{"formula": "HfAl8C7", "sg": "R-3m", "xc": "HSE06 hybrid DFT", "atomic volume [A^3/atom]": 11.6}
{"formula": "Y7Mn8SiTe8O48", "sg": "P1", "xc": "r2SCAN+U", "compression modulus [GPa]": 142}
{"formula": "Zr2TaC3", "sg": "I4/mmm", "case": "interstitial F (F_i)", "xc": "r2SCAN meta-GGA", "remark": "with one C atom pushed out of its site", "volume occupied by a single inserted F atom [Å³]": 14.7}
{"formula": "Ta2SiC", "sg": "P63/mmc", "case": "dilute Pt dopant", "xc": "r2SCAN meta-GGA", "Pt solution enthalpy [eV]": 0.42, "platinum solution energy E_sol at saturation [eV]": 1.57, "Pt impurity relaxation volume Ω_rel [Å³]": 4.2}
{"formula": "Sr2Ti6O13", "sg": "C2/m", "case": "(20-1) surface plane", "xc": "r2SCAN+U", "remark": "with the H2O split", "cation-site H2O adsorption energy [eV]": -1.60, "E_ads(H2O) − E_ads(NH3) on a metal or metalloid ion [eV]": -0.26}
{"formula": "MgGa2GeN4", "sg": "I-42m", "case": "interstitial Mn", "xc": "r2SCAN, against HSE06's band edges", "position of the defect's donor level below E_CBM [eV]": 0.31, "depth ΔE of the deepest defect level from the closer of E_c and E_v [eV]": 1.01}
{"formula": "Fe4Ni", "sg": "I4/m", "xc": "r2SCAN meta-GGA", "atomic volume [A^3/atom]": 11.6}
{"formula": "Ga4SbAs3", "sg": "P-43m", "case": "interstitial Al", "xc": "the study of a defect (r2SCAN+rVV10, against HSE06's band edges)", "formation energy of the defect with the Fermi level at mid-gap, under growth conditions that favour it [eV]": 2.99, "interstitial E_f at E_F = E_g/2 (elemental chemical potential) [eV]": 2.66}
{"formula": "CuGa2AsTe2", "sg": "I-4m2", "xc": "HSE06+D3", "atomic volume [A^3/atom]": 24.8}
{"formula": "Cd8InAl7Sb8Te8", "sg": "P1", "case": "(110) surface plane", "xc": "r2SCAN meta-GGA", "specific surface energy [J m⁻²]": 0.50}
{"formula": "hexagonal close-packed Tm", "xc": "r2SCAN meta-GGA", "ρ_calc [g/cc]": 9.18, "total density of states (TDOS) at E_F [per eV per atom]": 0.85, "experiment": "density = 9.31 g/cm³ (hex)"}
{"formula": "Y2Zr2N3", "sg": "R-3m", "xc": "r2SCAN meta-GGA", "remark": "the magnetic order is undecided", "net magnetization [μ_B/atom]": 0.04}